DFT results

Task: estimate the DFT-r2SCAN result for Ba$_{2}$Au$_{2}$In [P4/mbm, No. 127].
Answer: unscreened Drude plasma energy 3.36 eV, lowest bare plasma energy over all polarisations 3.21 eV, lowest bulk plasmon energy 8.63 eV, −ε′/ε″ (633 nm) 0.12, solar absorptance α$_{s}$ (opaque) 42 % and daylight transmission at 10 nm thickness 39 %

Task: estimate the DFT-r2SCAN result for ZrSi [Pnma, No. 62].
Answer: unscreened Drude plasma energy 2.60 eV, lowest bare plasma energy over all polarisations 2.30 eV, lowest bulk plasmon energy 18.21 eV, solar absorptance α$_{s}$ (opaque) 45 %, daylight transmission at 10 nm thickness 27 % and width of the photon-energy range with hyperbolic dispersion 0.00 eV

Task: estimate the DFT-r2SCAN result for V$_{2}$WCr [F$\bar{4}$3m, No. 216].
Answer: unscreened Drude plasma energy 7.07 eV, lowest bulk plasmon energy 11.11 eV, solar absorptance α$_{s}$ (opaque) 36 %, daylight transmission at 10 nm thickness 15 % and average interband ε₂ between 800 and 2500 nm 28

Q: What does DFT-r2SCAN give for Sc$_{4}$Zr$_{5}$ [I4/mmm, No. 139]?
A: The unscreened Drude plasma energy is 2.96 eV, the lowest bare plasma energy over all polarisations is 2.72 eV, the lowest bulk plasmon energy is 7.14 eV, the −ε′/ε″ (633 nm) is 0.35, the solar absorptance α$_{s}$ (opaque) is 38 % and the daylight transmission at 10 nm thickness is 30 %.